Calculated properties

[DFT (LDA)] S2TlY (R-3m), neutral Y-on-Tl antisite, 28-site supercell, all Δμ = 0 relative to the elemental phases (remark: doubtful: it includes the strain energy of another functional's geometry): ΔEf = -0.3 eV